{"compound": "hexagonal zirconium(II) oxide", "method": "r²SCAN", "work of adhesion at the interface with Al(001) calculated with the r2SCAN functional [J/m^2]": 1.96}
{"compound": "hexagonal ErInSc", "space_group": "#194", "method": "r²SCAN", "work of adhesion at the interface with Al(001) calculated with the r2SCAN functional [J/m^2]": 2.04, "γ_int with Al(001) (r2SCAN) [J/m^2]": 0.23, "r2SCAN wetting ratio with Al(001)": 0.951}
{"compound": "NaCl-type lanthanum monoxide", "method": "r²SCAN", "work of adhesion at the interface with Al(001) calculated with the r2SCAN functional [J/m^2]": 1.61, "γ_int with Al(001) (r2SCAN) [J/m^2]": 0.33, "r2SCAN wetting ratio with Al(001)": 0.75}